{"formula": "TaFeAs", "sg": "F-43m, No. 216", "xc": "r2SCAN with the gap of HSE06, with independent particles", "imaginary part of the film's refractive index at 365 nm": 2.65, "n_film(365 nm)": 6.08}
{"formula": "W3MoAl4B4", "sg": "Pmm2", "xc": "r2SCAN, with independent particles", "imaginary part of the film's refractive index at 365 nm": 2.44, "n_film(365 nm)": 4.05}
{"formula": "Mg2Cd8Sb3As17", "sg": "C2, No. 5", "xc": "r2SCAN+rVV10 with the gap of HSE06, with independent particles", "imaginary part of the film's refractive index at 365 nm": 2.80, "n_film(365 nm)": 3.72}
{"formula": "LaRu2Sn2", "sg": "P4/nmm, No. 129", "xc": "r2SCAN, with independent particles", "imaginary part of the film's refractive index at 365 nm": 2.03, "n_film(365 nm)": 2.34}
{"formula": "rock-salt LaP", "sg": "Fm-3m, No. 225", "xc": "r2SCAN with the gap of HSE06, with independent particles", "imaginary part of the film's refractive index at 365 nm": 1.33, "n_film(365 nm)": 3.11}
{"formula": "Ta2Ni4Pt", "sg": "C2/m, No. 12", "xc": "r2SCAN, with independent particles", "imaginary part of the film's refractive index at 365 nm": 3.59, "n_film(365 nm)": 3.36}
{"formula": "Ti3Sn11O7", "sg": "C2/m", "xc": "r2SCAN, with independent particles", "imaginary part of the film's refractive index at 365 nm": 3.02, "n_film(365 nm)": 0.82}
{"formula": "AgSi2As3", "sg": "Cc, No. 9", "xc": "r2SCAN with the gap of HSE06, with independent particles", "imaginary part of the film's refractive index at 365 nm": 1.86, "n_film(365 nm)": 3.78}
{"formula": "half-Heusler LiInSi", "xc": "r2SCAN+rVV10 with the gap of HSE06, with independent particles", "imaginary part of the film's refractive index at 365 nm": 2.92, "n_film(365 nm)": 4.52}
{"formula": "NiPdO3", "sg": "R3c", "xc": "r2SCAN+U with the gap of HSE06, with independent particles", "imaginary part of the film's refractive index at 365 nm": 2.27, "n_film(365 nm)": 2.99}
{"formula": "V2ReMn", "sg": "P4/mmm, No. 123", "xc": "r2SCAN, with independent particles", "imaginary part of the film's refractive index at 365 nm": 3.50, "n_film(365 nm)": 3.82}
{"formula": "PrTa2Si2C", "sg": "P4/mmm, No. 123", "xc": "r2SCAN, with independent particles", "imaginary part of the film's refractive index at 365 nm": 2.52, "n_film(365 nm)": 3.01}
{"formula": "Ta3Nb3V2Ir8Ge8", "sg": "Pmm2, No. 25", "xc": "r2SCAN with the gap of HSE06, with independent particles", "imaginary part of the film's refractive index at 365 nm": 2.40, "n_film(365 nm)": 4.32}
{"formula": "LiCaTiTaO6", "sg": "R3, No. 146", "xc": "r2SCAN with the gap of HSE06, with independent particles", "imaginary part of the film's refractive index at 365 nm": 0.00, "n_film(365 nm)": 2.30}
{"formula": "Re8CuBe5", "sg": "P4/mmm, No. 123", "xc": "r2SCAN, with independent particles", "imaginary part of the film's refractive index at 365 nm": 3.06, "n_film(365 nm)": 3.97}
{"formula": "Bi5Ge2O12", "sg": "C2/m", "xc": "r2SCAN, with independent particles", "imaginary part of the film's refractive index at 365 nm": 0.32, "n_film(365 nm)": 2.77}
{"formula": "Sc6Sn2O", "sg": "P-3m1, No. 164", "xc": "r2SCAN, with independent particles", "imaginary part of the film's refractive index at 365 nm": 2.00, "n_film(365 nm)": 2.51}
{"formula": "Sc3Hf6Ir6PdPt2Bi3Sb6", "sg": "Imm2, No. 44", "xc": "r2SCAN with the gap of HSE06, with independent particles", "imaginary part of the film's refractive index at 365 nm": 2.29, "n_film(365 nm)": 4.10}
{"formula": "MgNbVIr3Sb3", "sg": "Cm, No. 8", "xc": "r2SCAN with the gap of HSE06, with independent particles", "imaginary part of the film's refractive index at 365 nm": 2.55, "n_film(365 nm)": 4.06}
{"formula": "Ti2NbFe2NiAs3", "sg": "I-4m2, No. 119", "xc": "r2SCAN with the gap of HSE06, with independent particles", "imaginary part of the film's refractive index at 365 nm": 3.04, "n_film(365 nm)": 3.99}
{"formula": "TaWNi2B2", "sg": "P21/m", "xc": "r2SCAN, with independent particles", "imaginary part of the film's refractive index at 365 nm": 2.73, "n_film(365 nm)": 3.09}
{"formula": "SrGe3Si4", "sg": "R-3m, No. 166", "xc": "r2SCAN, with independent particles", "imaginary part of the film's refractive index at 365 nm": 2.36, "n_film(365 nm)": 4.29}
{"formula": "Li4In7AlGe4Sb4", "sg": "P2, No. 3", "xc": "r2SCAN+rVV10 with the gap of HSE06, with independent particles", "imaginary part of the film's refractive index at 365 nm": 2.73, "n_film(365 nm)": 4.17}
{"formula": "Zr2CoCuGe2", "sg": "I-42d, No. 122", "xc": "r2SCAN with the gap of HSE06, with independent particles", "imaginary part of the film's refractive index at 365 nm": 2.97, "n_film(365 nm)": 3.79}